1. IInSnTe [Pm]: r2SCAN+rVV10 formation energy from the elements -0.34 eV per atom
2. CuHS [P2/c]: r2SCAN+D4 formation energy from the elements -0.12 eV per atom
3. KBiS2 (potassium bismuth sulfide) [P6_3/mmc]: r2SCAN+rVV10 formation energy from the elements -0.94 eV per atom
4. B6CsO12Ta [P-31c]: r2SCAN+rVV10 formation energy from the elements -2.69 eV per atom
5. Cd3Lu2Sn3 [Fmmm]: LDA formation energy from the elements -0.40 eV per atom
6. Hg2LaLu [P4/mmm]: PBE formation energy from the elements -0.48 eV per atom
7. CoGaO3 [R3c]: r2SCAN+rVV10 formation energy from the elements -1.73 eV per atom
8. Al2Ni2Ru [I4/mmm]: r2SCAN formation energy from the elements -0.53 eV per atom
9. CZnZr3 [Pm-3m]: PBEsol formation energy from the elements -0.46 eV per atom
10. BaNiP [P-6m2]: r2SCAN formation energy from the elements -0.85 eV per atom
11. BaGeLi2O4 [I-42m]: r2SCAN formation energy from the elements -2.37 eV per atom
12. TiP (titanium phosphide) [P-6m2]: r2SCAN formation energy from the elements -1.11 eV per atom [measured: TiP (hexagonal, P63/mmc): formation enthalpy = -283 kJ/mol (298 K)]
13. AuO8S2Tl [C2/m]: r2SCAN+rVV10 formation energy from the elements -1.15 eV per atom
14. AsGeTe [P-3m1]: vdW-DF3-opt2 formation energy from the elements -0.05 eV per atom
15. AuFSSr [Cmme]: r2SCAN+rVV10 formation energy from the elements -2.27 eV per atom
16. BSeBr [Cc]: r2SCAN+rVV10 formation energy from the elements -0.30 eV per atom
17. CsLiCd2Bi2 [P-3m1]: r2SCAN formation energy from the elements -0.40 eV per atom
18. H2Se4Ti [P2_1]: r2SCAN+D4 formation energy from the elements -0.52 eV per atom
19. La2O10Si3Zn [P-1]: r2SCAN formation energy from the elements -3.09 eV per atom
20. P2S6Th [P4_2/m]: HSE06+D3 formation energy from the elements -0.95 eV per atom
21. Bi2I5LaTe2 [C2/m]: HSE06+D3 formation energy from the elements -0.87 eV per atom
22. Cs2Sn2O3 [I213]: r2SCAN+rVV10 formation energy from the elements -1.63 eV per atom
23. AcAl2Si2 [P-3m1]: r2SCAN formation energy from the elements -0.41 eV per atom
24. Cr2UO6 [P-31m]: r2SCAN+U formation energy from the elements -2.73 eV per atom